{"formula": "SiH2I–I bond-breaking step SiH2I2* → SiH2I* + I* on Si-terminated t-MoSi2(112) with 4.0 PF3 nm⁻² preadsorbed", "case": "1.24 nm² cell", "xc": "harmonic transition-state theory on r2SCAN+rVV10//rev-vdW-DF2", "remark": "the same calculation in rev-vdW-DF2 missed its lab check on clean surfaces' barriers; the layer has a lower arrangement that the search missed; the surface itself rearranges; counts from the reactant's rearranged layer; the top may be too high, as its layer is in a higher form than the reactant's; the search may have missed a lower arrangement of the layer; any barrier to entering the layer is left out; only an estimate, as no saddle converged", "log10 of the reaction probability per collision from the gas (300 °C, if the layer doesn't block it)": -2.2}
{"formula": "BH3(a) → BH2(a) + H(a) on Rh(211) precovered with 1.7 hexafluoroacetylacetonato ligands/nm²", "case": "1.78 nm² cell, hfac: hexafluoroacetylacetonate", "xc": "harmonic transition-state theory on RPBE//rev-vdW-DF2", "remark": "the layer has a lower arrangement that the search missed; the search may have missed a lower arrangement of the layer; any barrier to entering the layer is left out", "log10 of the reaction probability per collision from the gas (300 °C, if the layer doesn't block it)": 0.0}
{"formula": "AlI3(ad) → AlI2(ad) + I(ad) on Al/Ni-terminated NiAl(110) precovered with CO at 8.5 × 10¹⁴ cm⁻²", "case": "0.94 nm² cell", "xc": "harmonic transition-state theory on rev-vdW-DF2", "remark": "this method missed its lab check on clean surfaces' barriers; any barrier to entering the layer is left out; may be too fast, as any rise to the separated fragments isn't counted", "log10 of the reaction probability per collision from the gas (300 °C, if the layer doesn't block it)": -7.4}
{"formula": "the reaction Ni(CO)4* → Ni(CO)3* + CO* on Si-terminated NiSi2(111) precovered with 5.2 I per nm²", "case": "1.15 nm² cell", "xc": "harmonic transition-state theory on RPBE//rev-vdW-DF2", "remark": "only an estimate, as no saddle converged; may be too fast, as any rise to the separated fragments isn't counted", "log10 of the reaction probability per collision from the gas (300 °C, if the layer doesn't block it)": -29.0}
{"formula": "splitting of surface-bound (CH3)3CNH2 into surface-bound (CH3)3CNH and one H adatom on Mo(110) with C6H5C2H5 preadsorbed at an areal density of 1.7 nm⁻²", "case": "1.75 nm² cell, PhEt: ethylbenzene", "xc": "harmonic transition-state theory on rev-vdW-DF2", "remark": "this method missed its lab check on clean surfaces' barriers; the barrier may be too high, as the path starts above the reactants' lowest state; the layer rearranges into a higher form than its reference, and a lower one may exist; the search may have missed a lower arrangement of the layer; any barrier to entering the layer is left out; may be too fast, as any rise to the separated fragments isn't counted", "log10 of the reaction probability per collision from the gas (300 °C, if the layer doesn't block it)": -1.4}
{"formula": "SiHCl3(a) → SiCl3(a) + H(a) on Si-terminated TaSi2(10-12) predosed to a coverage of 6.5 I atoms/nm²", "case": "1.53 nm² cell", "xc": "harmonic transition-state theory on rev-vdW-DF2", "remark": "this method missed its lab check on clean surfaces' barriers; the barrier may be too high, as the path starts above the reactants' lowest state; the surface itself rearranges; the layer rearranges into a higher form than its reference, and a lower one may exist; the search may have missed a lower arrangement of the layer; may be too fast, as any rise to the separated fragments isn't counted", "log10 of the reaction probability per collision from the gas (300 °C, if the layer doesn't block it)": -27.2}
{"formula": "dissociation of adsorbed AlI into adsorbed Al and I on Al/Rh-terminated RhAl(110) precovered with 7.9 P per nm²", "case": "1.01 nm² cell", "xc": "harmonic transition-state theory on RPBE//rev-vdW-DF2", "remark": "the layer has a lower arrangement that the search missed; the surface itself rearranges; counts from the reactant's rearranged layer; the search may have missed a lower arrangement of the layer", "log10 of the reaction probability per collision from the gas (300 °C)": -3.4}
{"formula": "reaction Ru(tmm)(CO)3* → Ru(CH2C(CH)CH2)(CO)3* + H* on Al-terminated RuAl(100) precovered with 22.3 Ru per nm²", "case": "1.61 nm² cell, tmm: trimethylenemethane", "xc": "harmonic transition-state theory on r2SCAN+rVV10//rev-vdW-DF2", "remark": "the same calculation in rev-vdW-DF2 missed its lab check on clean surfaces' barriers; the program warned about an electronic state; the search may have missed a lower arrangement of the layer; may be too fast, as any rise to the separated fragments isn't counted", "log10 of the reaction probability per collision from the gas (300 °C)": 0.0}
{"formula": "Cu(dmap)2* to Cu(CH3N(CH3)CH2C(CH3)O)(dmap)* + H* step on Al-terminated θ-CuAl2(001) at a C2H5 precoverage of 2.7 per nm²", "case": "1.83 nm² cell, dmap: 1-dimethylamino-2-propoxide", "xc": "harmonic transition-state theory on RPBE//rev-vdW-DF2", "remark": "may be too fast, as any rise to the separated fragments isn't counted; further bonds break past the saddle", "log10 of the reaction probability per collision from the gas (300 °C, if the layer doesn't block it)": -4.6}
{"formula": "Si2Cl6* → 2 SiCl3* at the Si-terminated Mo3Si(110) surface covered beforehand by 3.0 CO per square nanometre", "case": "1.35 nm² cell", "xc": "harmonic transition-state theory on r2SCAN+rVV10//rev-vdW-DF2", "remark": "the same calculation in rev-vdW-DF2 missed its lab check on clean surfaces' barriers; any barrier to entering the layer is left out; DFT didn't follow the whole path; may be too fast, as any rise to the separated fragments isn't counted", "log10 of the reaction probability per collision from the gas (300 °C, if the layer doesn't block it)": -7.2}
{"formula": "Ru(dmbd)(CO)3(ads) → Ru(CO)3(ads) + dmbd(ads) on Ru(0001) bearing 7.5 CO per square nanometre", "case": "1.59 nm² cell, dmbd: 2,3-dimethylbutadiene", "xc": "harmonic transition-state theory on RPBE//rev-vdW-DF2", "remark": "DFT didn't follow the whole path; an earlier saddle may be higher; may be too fast, as any rise to the separated fragments isn't counted", "log10 of the reaction probability per collision from the gas (300 °C, if the layer doesn't block it)": -47.7}
{"formula": "the reaction Si3H8* → SiH3SiHSiH3* + H* on Si-terminated IrSi(011) (axes b < a < c) precovered with 2.5 CH2CHCH2 per nm²", "case": "1.57 nm² cell", "xc": "harmonic transition-state theory on r2SCAN+rVV10//rev-vdW-DF2", "remark": "the same calculation in rev-vdW-DF2 missed its lab check on clean surfaces' barriers; the layer rearranges into a higher form than its reference, and a lower one may exist", "log10 of the reaction probability per collision from the gas (300 °C, if the layer doesn't block it)": -8.0}
{"formula": "bond scission SiH3CH3* → SiH2CH3* + H* on Ni/Si-terminated NiSi(111) bearing 1.9 coadsorbed dimethylaminopropoxide (dmap) per nm²", "case": "1.54 nm² cell, dmap: 1-dimethylamino-2-propoxide", "xc": "harmonic transition-state theory on optB88-vdW//rev-vdW-DF2", "remark": "the same calculation in rev-vdW-DF2 missed its lab check on clean surfaces' barriers; the layer has a lower arrangement that the search missed; the saddle has no imaginary mode on a rigid slab; the barrier may be too low, as DFT didn't follow the whole path; any barrier to entering the layer is left out", "log10 of the reaction probability per collision from the gas (300 °C, if the layer doesn't block it)": -1.0}
{"formula": "dissociation RuCl4* → RuCl3* + Cl* on the mixed Ru/Si-terminated RuSi(110) surface (CsCl structure) precovered with 4.1 N(CH3)2 per nm²", "case": "0.97 nm² cell", "xc": "harmonic transition-state theory on rev-vdW-DF2", "remark": "this method missed its lab check on clean surfaces' barriers; the saddle has no imaginary mode on a rigid slab; the surface itself rearranges; the layer rearranges into a higher form than its reference, and a lower one may exist; any barrier to entering the layer is left out; may be too fast, as any rise to the separated fragments isn't counted", "log10 of the reaction probability per collision from the gas (300 °C, if the layer doesn't block it)": 0.0}
{"formula": "the reaction Al(CH3)2Cl* → Al(CH3)2* + Cl* on Al-terminated γ-TiAl(110) precovered with 8.8 CH3 per nm²", "case": "1.37 nm² cell", "xc": "harmonic transition-state theory on r2SCAN+rVV10//rev-vdW-DF2", "remark": "the same calculation in rev-vdW-DF2 missed its lab check on clean surfaces' barriers; the layer has a lower arrangement that the search missed; the barrier may be too high, as the path starts above the reactants' lowest state; the saddle has no imaginary mode on a rigid slab; the surface itself rearranges; counts from the reactant's rearranged layer; the top may be too high, as its layer is in a higher form than the reactant's; the search may have missed a lower arrangement of the layer; may include a further rebuilding of the surface; the layer is metastable; the slab's lower magnetic state isn't used; may be too fast, as any rise to the separated fragments isn't counted", "log10 of the reaction probability per collision from the gas (300 °C, if the layer doesn't block it)": -12.7}
{"formula": "surface reaction IrCl(CO)3(ads) → IrCl(CO)2(ads) + CO(ads) on NH-covered Ir(111) (5.8 NH per nm²)", "case": "1.03 nm² cell", "xc": "harmonic transition-state theory on r2SCAN+rVV10//rev-vdW-DF2", "remark": "the same calculation in rev-vdW-DF2 missed its lab check on clean surfaces' barriers; the layer rearranges into a higher form than its reference, and a lower one may exist; may be too fast, as any rise to the separated fragments isn't counted", "log10 of the reaction probability per collision from the gas (300 °C, if the layer doesn't block it)": 0.0}